Calculated properties

HSE06 hybrid DFT predicts that a (100) slab of Hg₂CdS₃ (Cmc2₁, #36) (outermost layer HgS, subsurface CdS, from the bulk band edges) has an ionisation energy of 5.6 eV.
r2SCAN meta-GGA predicts that a (110) slab of Sr₅Ta₅O₁₇ (Pnnm, #58) (outermost layer O, subsurface O, O (out of SrO), O, Ta₂O₂ and 2 Sr) has a work function of 3.0 eV.
r2SCAN meta-GGA gives a Cu interstitial neighboring N on the O site in monoclinic HfO₂ (P2₁/c, #14) a metastable ε(3+/4+) − Ev of 0.16 eV, a metastable ε(2+/3+) − Ev of 0.41 eV and a metastable acceptor ionization energy (-/0) of 4.66 eV.
r2SCAN meta-GGA gives a (011) slab of ScNiRu (Imma, #74) (outermost layer half a layer of Ru, subsurface Sc) an E_surf of 2.4 J/m².
HSE06 hybrid DFT gives a vacant Sb site in BiSb₃Te₆ (R-3m, #166) an acceptor ionization energy (-/0) of 0.00 eV, an Ec − ε(-/0) of 0.52 eV, an ε(2-/-) − Ev of 0.00 eV, an Ec − ε(2-/-) of 0.52 eV, an ε(3-/2-) − Ev of 0.00 eV and an Ec − ε(3-/2-) of 0.52 eV.
r²SCAN with HSE06 band edges gives Li on Sr's site in BaSrMgSi2O7 (P21) (remark: further charges may be stable) a ZPL energy for electron capture by the 0 charge state of 4.51 eV, a lattice relaxation energy for electron capture by the 0 charge state of 1.32 eV, an average phonon energy ⟨ħω⟩ for electron trapping at a defect of charge 0 of 69 meV, a Huang–Rhys factor S (lower bound, electron capture, q = 0) of 19.0, a classical electron capture barrier ΔEb (initial charge 0) of 1.93 eV and an emission peak energy for radiative electron capture in charge state 0 of 3.19 eV.
r²SCAN+rVV10 predicts that a (210) slab of ordered Mg₀.₂₅Hg₀.₇₅Te (P-43m, #215) (outermost layer half a layer of Hg, subsurface half a layer of Te, Mg (out of MgHg) and 2 Te, from the bulk band edges) has an ionisation energy of 5.1 eV.
r2SCAN meta-GGA gives a (10-10) slab of SrGaGe (P6₃/mmc, #194) (outermost layer half a layer of Sr, subsurface GaGe) a work function of 3.2 eV.
DD-RSH-CAM gives a vacant O site in calcium ferrite-type SrSc₂O₄ (site 4c at 0.07 0.25 0.57) (remark: further charges may be stable) an ε(+/2+) − Ev of 3.88 eV, an Ec − ε(+/2+) of 2.65 eV, an ε(0/+) − Ev of 4.99 eV and a donor ionization energy (0/+) of 1.54 eV.
r²SCAN+rVV10 with HSE06 band edges predicts that F on the S site in BaGeSiS₄ (P2₁/m, #11) (site 4f at 0.29 0.5 0.59) has an ε(-/+) − Ev of 2.04 eV and an Ec − ε(-/+) of 1.35 eV.
r2SCAN meta-GGA gives one iridium and one niobium atom with their lattice sites swapped in L12 NbIr₃ (charge: 0) a ΔE for site exchange of a nearby atom pair of 3.74 eV.
r²SCAN with HSE06 band edges predicts that F on the S site in Ag₂BeGeS₄ (I-4, #82) has an unpaired electron count at charge +1 of 0.00, an unpaired electron count at charge 0 of 1 and an unpaired electron count at charge -1 of 0.00.
r2SCAN meta-GGA predicts that a (111) slab of Fe₃Al (Fm-3m, #225) (outermost layer Fe, subsurface Fe and Al and, on the other side, outermost layer Fe, subsurface Al) has an avg. surface energy γs of 2.48 J/m² and a mean tensile surface stress averaged over in-plane directions of 0.0 N/m.
r²SCAN with HSE06 band edges predicts that Cl on the O site in In₂Ti₂O₇ (C2/m, #12) (site 8j at 0.23 0.17 0.21, in the growth that favours it most) (remark: further charges may be stable) has an E_form at the VBM (q = +1) of -1.76 eV, an E_form at the VBM (q = 0) of 2.02 eV and an E_form at the VBM (q = -1) of 7.24 eV.
r²SCAN+rVV10 predicts that CaAgSeI (R-3m, #166) has a calculated monolayer energy gap of 2.15 eV and a calculated SOC-included band gap Eg of the monolayer of 2.00 eV.
r²SCAN with HSE06 band edges gives O on F's site in Ba2Ti4O9F2 (C2/m) (in the growth that favours it most) (remark: further charges may be stable) an E_form at the VBM (q = 0) of 1.93 eV and an E_form at the VBM (q = -1) of 3.19 eV.